Within rev-vdW-DF2, Rh(C2H4)2Cp adsorbed on Rh(211) precovered with 11.2 H per nm² (surface cell area 1.78 nm²) (remark: this method missed its lab check on clean surfaces) is found to have a formation energy (against Rh(C2H4)2Cp(g)) of -2.26 eV and a ΔΔE_ads vs. clean surface (positive = weaker binding) of 0.71 eV.
The ligand transfer O* + PCl3 → O-PCl2* + Cl*, which hands Cl to a top Ti atom (originally bonded to 5 O) on clean TiO2(110) (rutile) (1.15 nm² surface cell) was studied in r²SCAN+rVV10 (remark: not checked against measurements; a higher saddle may lie on the way; a lower path may exist; a spin crossing wasn't calculated; its electronic state is in doubt; other bonds change too; sensitive to the slab's thickness; the saddle covers only a later part of the step; the saddle covers only part of the step), where its activation energy of the reverse reaction equals 0.66 eV.
the gas-phase dissociation MnCp(CO)2(CNMe) → MnCp(CO)(CNMe) + CO (CNMe: methyl isocyanide) was studied in ωB97M-V//ωB97X-D3(BJ) (remark: not checked against measurements; the double hybrid and the other functionals disagree; a ground state's spin is unsure), where its bond dissociation energy (BDE) at 0 K equals 1.69 eV.
The C-O pair (C off-centre on a vacant Ni site and O off-centre on a vacant Ni site) in NiSi in Pnma (MnP type structure, 96-site supercell, 2.54 Å apart, on lattice sites 2.65 Å apart, sharing 1 host neighbour, C beside 4 Si, O beside 3 Si) was studied in PBEsol on rescaled r²SCAN geometries (remark: not checked against measurements; may include binding to the vacancies beside the guests; the interaction reaches far, so further shells and periodic images may matter), where its binding energy (positive for attraction) equals 1.263 eV.
Within DFT-r2SCAN, HfO2 + 6.25 at.% Er (cation basis), orthorhombic Pbca, antipolar, with 1.56% of O sites empty to balance the dopant charge (epitaxially strained to the (111) plane of the polar phase at -2% biaxial strain, in its own lowest-energy orientation, single Hf30Er2O63 SQS) (remark: not checked against measurements) is found to have a smallest pseudocubic lattice constant of 5.007 Å, an intermediate pseudocubic lattice constant of 5.050 Å and a longest pseudocubic axis of 5.197 Å.
An O atom (bonded to 2 Ga and 1 Zn; 3.28 Å from the defect) at an O vacancy holding two H (charge +2; as one H on metal and a hydroxyl; the missing O was bonded to 2 Ga and 1 Zn; nearest metals Ga at 1.8 Å, Ga at 1.9 Å, Zn at 3.2 Å, Ga at 3.4 Å and Ga at 3.5 Å) in amorphous Ga-Zn mixed oxide with a molar Ga-to-Zn ratio of 2:1 was studied in DFT-r2SCAN (remark: such values missed their lab check; a learned potential made the glass), where its ¹⁷O quadrupolar coupling constant C_Q equals 5.46 MHz and its quadrupolar asymmetry equals 0.59.
The F_N-Mn_Ga complex in wurtzite GaN in P63mc (energetically preferred configuration in each charge state) was studied in DFT-HSE06 (remark: not checked against measurements), where its ε(+2/+1) − E_VBM at ΔV/V = -1.5% (hydrostatic) equals 0.741 eV, its ε(+2/+1) − E_VBM at ΔV/V = +1.5% (hydrostatic) equals 0.694 eV, its ε(+2/+1) − E_VBM at -2% biaxial (001) strain equals 0.553 eV, its ε(+2/+1) − E_VBM at +2% biaxial (001) strain equals 0.723 eV, its ε(+2/+1) − E_VBM for the lowest-energy orientation under [100] uniaxial stress at -1% strain equals 0.661 eV and its ε(+2/+1) − E_VBM for the lowest-energy orientation under [100] uniaxial stress at +1% strain equals 0.720 eV.
Within DFT-r2SCAN, an O atom (neighbours Ga at 1.89 Å (which has 5 O), In at 2.11 Å (5 O), In at 2.14 Å (5 O), In at 2.36 Å (6 O)) in amorphous In-Ga mixed oxide with a molar In-to-Ga ratio of 1:2 (quenched structure 4, no defects) (remark: not checked against measurements; a learned potential made the glass) is found to have an initial-state O 1s core-level binding energy shift relative to the O average in the defect-free film of 0.03 eV.
P on Si's site next to interstitial F in 4H-SiC in P63mc (4H polytype, charge 0, Cs symmetry, local vibrational mode: the highest of 2 found about its light atoms, mostly of atoms other than the defect's P and F, in a phonon gap) was studied in HSE06 at r²SCAN's lattice (remark: its lab check passed, but had no case like this; further local modes may be missing), where its wave number within the harmonic approximation equals 713 cm⁻¹.
Within DFT-HSE06, an In dangling bond (backed by two P and one O) with added F near the interface of HfO2 on In-terminated InP(001) (1.0 Å into the InP from interface 2, the lower cation-terminated (001) face of InP against HfO2) (remark: one site in one model; the site was built around H, so may be tight; a lower structure may be missing; the passivant doesn't stay bonded at the defect; the defect moves or rebonds away from this site; its depth differs with its charge; not checked against measurements) is found to have a reaction energy ΔE of passivation by atom exchange with F2 molecules, for a Fermi level in the middle of the InP band gap (ΔE < 0 if exothermic) of -3.21 eV and a reaction energy for defect + HF → passivated defect + 1/2 H2 (negative if exothermic), Fermi level at midgap of InP of -0.31 eV.
Ni54Al36N10 (amorphous) (melt-quench structure, spins initialised parallel) was studied in DFT-PBEsol (remark: a learned potential made the glass), where its typical N–N nearest-neighbor distance equals 2.85 Å, its characteristic distance from N to its nearest Al neighbour equals 1.89 Å, its characteristic distance from N to its nearest Ni neighbour equals 1.97 Å, its typical Al–Al nearest-neighbor distance equals 2.74 Å, its characteristic distance from Al to its nearest Ni neighbour equals 2.36 Å and its typical Ni–Ni nearest-neighbor distance equals 2.40 Å.
manganese at the (0001)/(0001) ruthenium–titanium coincidence interface (one solute per 1.01 nm² of interface, lattice-matched at 16:13 surface cells with a 13.9° twist, mismatch strain of 2.2% and 2.2% taken up by Ti) was studied in DFT-r2SCAN (remark: not checked against measurements; an idealized interface, with no sites tried inside the Ti), where its energy change on moving the solute from a substitutional site in bulk Ru to the most stable segregation site equals -0.19 eV.
The reaction PH2C(CH3)3(g) → PH2* + C(CH3)3* (dissociative adsorption) at the two atoms of one dimer (bare Si and bare Si) on Si(001)-(2×1):Cl surface, apart from the reacting sites (2.36 nm² surface cell) was studied in r²SCAN+rVV10 (remark: not checked against measurements), where its adsorption energy before reaction, E(adsorbed) − E(separated) equals -2.06 eV and its reaction energy relative to the separated reactants equals -2.49 eV.
Within CCSD(T)//ωB97X-D3(BJ), the gas-phase dissociative electron attachment e⁻ + Fe(CO)2(NO) → Fe(CO)(NO)⁻ + CO (remark: not checked against measurements; some of this molecule's thresholds have a large triples correction) is found to have a thermochemical onset at 0 K of 0.05 eV.
Within r²SCAN+rVV10, polar o-HfO2 co-doped on the cation sublattice with Mg (6.25%) and Ta (12.5%) (stress-free cell, one SQS of composition Hf26Ta4Mg2O64, uniform +P to -P reversal, polar ↔ spacer layers) is found to have an average volume per cation in the transition-state structure of 34.72 Å^3 and a theoretical band-gap energy (at the transition state) of 4.39 eV.
a near-interface Si vacancy in SiO2/Si0.75Ge0.25(110) with the Si0.75Ge0.25 strained to match Si (8.7 Å from interface 1 on the Si0.75Ge0.25 side, at a site with 3 Ge and 1 Si nearest neighbours) was studied in HISS (remark: one site in one model; one charge is only metastable; not converged with the cell's size; the same calculation in HSE06 missed its lab check), where its trap energy E_T − E_V for the +2/+1 transition, with respect to the Si0.75Ge0.25 valence band equals -0.17 eV.
An O atom (bonded to 2 In and 2 Zn; 3.28 Å from the defect) at interstitial H (charge +1; as a hydroxyl; nearest metals Zn at 2.4 Å, Zn at 2.4 Å, Zn at 2.5 Å, Zn at 2.6 Å and In at 2.6 Å) in amorphous In-Zn mixed oxide with a molar In-to-Zn ratio of 1:2 was studied in DFT-r2SCAN (remark: such values missed their lab check; a learned potential made the glass; the sign means little, as η is near 1), where its ¹⁷O quadrupolar coupling constant C_Q equals -1.56 MHz and its quadrupolar asymmetry equals 0.93.
Within DFT-HSE06, S on Ge's site next to S on Ge's site in diamond-cubic Ge in Fd-3m (in its lowest form at each charge) is found to have a P_min (q = +2, E_F at VBM), lowest principal value of the elastic dipole tensor P_ij (P > 0 for expansion) of -3.9 eV, a P_2 (principal elastic dipole components ordered P_1 ≤ P_2 ≤ P_3, positive = expansive), q = +2, E_F = E_VBM of -3.9 eV and a largest principal value of the elastic dipole tensor in charge state +2 with the Fermi level at the VBM (positive for lattice expansion) of 14.1 eV.
Within ωB97M-V/SMD//B3LYP-D4, the solution-phase oxidation by HO2⁻ of the Si–Ge linkage in Si(GeH3)2F–GeH3 (a cluster mimicking SiGe, with water as solvent) (with 3 extra water molecules treated explicitly, 1 mol L⁻¹ etchant, oxidation via a multistep mechanism) (remark: this method missed its lab check; another of the molecules may react from a side branch more easily; ωB97M-V's barriers for Ge and SiGe are far above those from measured etch rates) is found to have a gas-phase electronic contribution to the activation free energy at 25 °C of 17.5 kJ/mol, a ΔΔG‡_solv (continuum model, 25 °C) of 19.5 kJ/mol, a zero-point vibrational energy (ZPVE) contribution to the Gibbs energy of activation at 25 °C of -5.5 kJ/mol, a finite-temperature enthalpy correction to the Gibbs free energy barrier (without ZPVE) at 25 °C of -1.3 kJ/mol and an entropic contribution (−TΔS‡) to the Gibbs free energy of activation at 25 °C of 1.8 kJ/mol.
The band of the bend of OH bonded to Si (mixed with the Si-O stretch of OH bonded to Si; motion of the slab's own bonds; 3 modes per cell) at the reacting site after the step O-H* + HfI4 → O-HfI3* + HI on α-cristobalite SiO2(101) with 4.9 single silanols per nm² (1.6 nm² cell) was studied in DFT-PBEsol (remark: such values missed their lab check in r2SCAN+rVV10; the product may have lower forms; less sure, as it couples to atoms that were held), where its intensity-weighted mean harmonic frequency equals 864 cm⁻¹.
Within r²SCAN ΔSCF, an In atom (with a share of the trapped electrons; neighbours O at 2.14, 2.20, 2.20, 2.28 and 2.30 Å; nearest metal In at 3.14 Å; 2.22 Å from the defect) at an O vacancy (charge 0; the missing O was bonded to 4 In; nearest metals In at 2.0 Å, In at 2.2 Å, In at 2.5 Å, In at 2.5 Å and In at 3.4 Å) in amorphous In2O3 (a-In2O3) (remark: not checked against measurements; a learned potential made the glass; it may ionize in a larger cell) is found to have an In 3d chemical shift in binding energy, referenced to the average of all In sites in the defect-free film of -0.48 eV.
One impact of a neutral 75 eV Ar atom on bare Mo(110) (incident along the normal, aimed at a point 0.1 Å from the highest Mo atom, on a line that passes 0.10 Å from Mo at the top and 1.47 Å from Mo 2.1 Å below the top, slab at 0 K, depths below the host's highest atom, negative above it) was studied in r²SCAN molecular dynamics (remark: one trajectory, not a mean), where its potential energy gained by the system at time 0.7 fs equals -0.03 eV, its potential energy gained by the system at time 4.1 fs equals -0.03 eV, its potential energy gained by the system at time 7.5 fs equals 0.09 eV, its potential energy gained by the system at time 10.9 fs equals 1.21 eV, its potential energy gained by the system at time 14.5 fs equals 14.31 eV and its potential energy gained by the system at time 17.8 fs equals 54.20 eV.
Within r²SCAN+rVV10 with HSE06 band edges, the point defect Co_Mg in Mg3CdTe4 in P-43m (atomically ordered alloy, growth limit most favourable to defect formation, cobalt and magnesium chemical potentials of 0 and -1.75 eV, respectively, measured from the elements) (remark: not converged with the cell's size; not checked against measurements) is found to have a formation energy E_f of the defect with charge +1 for a Fermi level at the top of the valence band of 0.58 eV.
Within G0W0@ωB97X-D3(BJ)//ωB97X-D3(BJ), gaseous GaBr3(thf) (name: tribromo(tetrahydrofuran)gallium) (remark: not checked against measurements) is found to have an E_B of occupied level 8 (numbered from the HOMO, degenerate levels grouped) of 13.3 eV, an E_B of occupied level 9 (numbered from the HOMO, degenerate levels grouped) of 13.4 eV, an E_B of occupied level 10 (numbered from the HOMO, degenerate levels grouped) of 13.8 eV, an E_B of occupied level 11 (numbered from the HOMO, degenerate levels grouped) of 15.0 eV, an E_B of occupied level 12 (numbered from the HOMO, degenerate levels grouped) of 15.5 eV and an E_B of occupied level 13 (numbered from the HOMO, degenerate levels grouped) of 16.2 eV.